When the reaction In(CH3)3(g) → In(CH3)2* + CH3* (dissociative adsorption; the two halves go to the two atoms of one dimer) at whichever two nearby dimer atoms give the lowest path (bare Si and bare Si) on clean 2×1-reconstructed Si(001) (2.36 nm² supercell) is calculated with HSE06-D3(BJ)//r2SCAN+rVV10 (remark: its k-points omit Γ, so the gap may be too wide), the calculated gap of the thin slab with its surface states (before the step) is 0.94 eV, the highest occupied level of the slab (before the step, relative to vacuum) is -5.50 eV, the lowest unoccupied level of the slab (before the step, relative to vacuum) is -4.56 eV and the calculated gap of the thin slab with its surface states (with the products adsorbed) is 1.00 eV.
We ran HSE06-D3(BJ)//r2SCAN+rVV10 on the etch step (*O)3SiF + PF3(g) → (*O)2SiF2 + *OPF2 (PF3 breaking the Si-O back bond) on a-SiO2 surface with OH coverage of 4.1 nm⁻² (Si center, neighbors before reaction F (1.58 Å), O (1.60 Å), O (1.61 Å) and O (1.63 Å), scission of the 1.63 Å bond, 1.45 nm² cell) (remark: one patch of a glass that a learned potential made; one site of one small amorphous model; the reference surface relaxed to a lower form; the surface is metastable, as it has a lower form) and found that its calculated gap of the thin slab with its surface states (before the step) is 7.36 eV, its highest occupied level of the slab (before the step, relative to vacuum) is -9.26 eV, its lowest unoccupied level of the slab (before the step, relative to vacuum) is -1.91 eV, its calculated gap of the thin slab with its surface states (at the transition state) is 6.79 eV and its calculated gap of the thin slab with its surface states (with the products adsorbed) is 6.70 eV.
We ran HSE06-D3(BJ)//r2SCAN+rVV10 on the etch step (*N)2(*NH)Si(OH) + H2O(g) → (*N)2Si(OH)2···*NH2 (H2O adding across the Si-N back bond (to *NH), with a neighbouring group of the surface as the proton's relay) on β-Si3N4(0001) with OH and NH coverages of 6.0 and 6.0 nm⁻² (1.50 nm² surface cell) (remark: one edge is a state of the slab's back; the surface is metastable, as it has a lower form) and found that its calculated gap of the thin slab with its surface states (before the step) is 5.02 eV, its highest occupied level of the slab (before the step, relative to vacuum) is -7.26 eV, its lowest unoccupied level of the slab (before the step, relative to vacuum) is -2.24 eV, its calculated gap of the thin slab with its surface states (at the transition state) is 4.99 eV and its calculated gap of the thin slab with its surface states (with the products adsorbed) is 5.02 eV.
We ran HSE06-D3(BJ)//r2SCAN+rVV10 on the etch step (*Ge)SiCl3 → *GeCl + SiCl2(g) (SiCl2 leaving; once the site has reacted with 2 Cl2) on Cl/Si0.5Ge0.5(100)-(2×1) at a coverage of one Cl on each dimer atom (at the Si that starts bonded to Cl at 2.07, Cl at 2.07, Cl at 2.08, Cl at 2.69 and Ge at 2.55 Å, whose 2.07 Å bond breaks, whose 2.55 Å bond breaks, 1.22 nm² cell) (remark: includes the strain of a crowded layer; its k-points omit Γ, so the gap may be too wide; one random arrangement of the alloy) and found that its calculated gap of the thin slab with its surface states (before the step) is 1.97 eV, its highest occupied level of the slab (before the step, relative to vacuum) is -6.76 eV, its lowest unoccupied level of the slab (before the step, relative to vacuum) is -4.78 eV and its calculated gap of the thin slab with its surface states (at the transition state) is 1.68 eV.